Calculated properties

Ga$_{3}$PdRh$_{2}$Sc$_{3}$ (space group P$\bar{6}$2m), (10$\bar{1}$0)-oriented surface, 12.4 Å film by PBEsol -> γ$_{surf}$ 1.86 J/m2
CdHg$_{2}$S$_{3}$ (space group I$\bar{4}$m2), (100)-oriented surface, 8.3 Å film by r2SCAN -> γ$_{surf}$ 0.30 J/m2
Ir (space group R$\bar{3}$m), (0001)-oriented surface, 13.3 Å film by SG4 (remark: doubtful: it includes the strain energy of another functional's geometry) -> γ$_{surf}$ 2.63 J/m2
Ga$_{5}$La$_{4}$Y (space group P4/mmm), (101)-oriented surface, 14.4 Å film by r2SCAN+SOC -> γ$_{surf}$ 1.19 J/m2
Hf$_{3}$RuZn$_{2}$ (space group P4/mmm), (110)-oriented surface, 6.9 Å film by r2SCAN -> γ$_{surf}$ 1.97 J/m2
BaSrGe3 (space group Cmcm), (001) surface, 10.5 Å film by r2SCAN -> γ$_{surf}$ 0.52 J/m2
GaIn$_{2}$N$_{3}$ (space group P$\bar{3}$m1), (10$\bar{1}$0)-oriented surface, 11.0 Å film by PBEsol -> γ$_{surf}$ 1.94 J/m2
CdO$_{3}$Sr$_{2}$ (space group Immm), (010)-oriented surface, 10.1 Å film by HSE06 -> γ$_{surf}$ 0.52 J/m2